DFT results

PBE0-D3(BJ) run on gaseous BiMe2Br finished: dipole moment = 3.48 D, energy of the highest occupied molecular orbital = -7.05 eV, calculated E_gap (HOMO-LUMO) = 5.49 eV, vibrational zero-point energy = 189.9 kJ mol⁻¹, standard-state entropy at 298 K = 383 J/(mol K), strongest IR band position (harmonic) = 484 cm⁻¹
PBE0-D3(BJ) run on gaseous SiH3Br finished: dipole moment = 1.25 D, energy of the highest occupied molecular orbital = -8.46 eV, calculated E_gap (HOMO-LUMO) = 7.80 eV, vibrational zero-point energy = 67.2 kJ mol⁻¹, standard-state entropy at 298 K = 263 J/(mol K), strongest IR band position (harmonic) = 921 cm⁻¹
ωB97M-V without VV10//ωB97X-D3(BJ) run on gaseous AlMe3(py), name: trimethyl(pyridine)aluminium finished: dipole moment = 6.76 D
scalar-relativistic r2SCAN run on isolated neutral Fe–Tc atom pair, lowest electronic state found, positive if the Tc end is positive finished: permanent dipole moment (PDM) at R = 0.25 Å = -0.87 D, permanent dipole moment (PDM) at R = 0.3 Å = 1.07 D, permanent dipole moment (PDM) at R = 0.35 Å = 0.40 D, permanent dipole moment (PDM) at R = 0.4 Å = -0.14 D, permanent dipole moment (PDM) at R = 0.45 Å = -0.26 D, permanent dipole moment (PDM) at R = 0.5 Å = -0.10 D